rhombohedral BaF6V (R-3m) | hybrid DFT (HSE06) (remark: doubtful) | electron effective mass m*: 7.51 m_0
orthorhombic Cs3O2S2V (Imm2) | DFT-PBEsol | electron effective mass m*: 1.71 m_0
MgZn2CdSTe3 (Pm) | DFT-PBEsol | electron effective mass m*: 0.11 m_0
tetragonal AlNaSe4Si (I-4) | AM05 | electron effective mass m*: 0.80 m_0
NaIrS2 (R-3m) | DFT-PBEsol | electron effective mass m*: 0.35 m_0
half-Heusler HfCoBi (F-43m) | DFT-PBEsol | electron effective mass m*: 1.45 m_0
monoclinic AcNa2S4Y (P2/m) | DFT-PBEsol (remark: doubtful) | electron effective mass m*: 0.56 m_0
monoclinic ordered Pb2SnSe0.5S0.5Te2 (Cm) | DFT (r2SCAN) (remark: doubtful) | electron effective mass m*: 0.16 m_0
Na2HOCl (P21/m) | DFT (r2SCAN) | electron effective mass m*: 0.44 m_0
rhombohedral Cd2Ga2O5 (R3m) | hybrid DFT (HSE06) | electron effective mass m*: 0.22 m_0
trigonal ordered Cd0.75Hg0.25S0.5Se0.5 (P3m1) | GLLB-SC | electron effective mass m*: 0.08 m_0
orthorhombic CdPbSe2 (Pmc21) | DFT (LDA) | electron effective mass m*: 0.48 m_0
trigonal HgMgS3Zn (P3m1) | GLLB-SC | electron effective mass m*: 0.18 m_0
rhombohedral AsGaHgS (R3m) | hybrid DFT (HSE06) | electron effective mass m*: 0.07 m_0
Mg3HgO4 (C2/m) | DFT (r2SCAN) | electron effective mass m*: 0.29 m_0
tetragonal B4CO4 (I-4) | DFT (r2SCAN) | electron effective mass m*: 0.54 m_0